Computed values

With LDA, we obtain for tetragonal ZnLaSi (space group I4$_1$md) a formation energy of -0.64 eV/atom.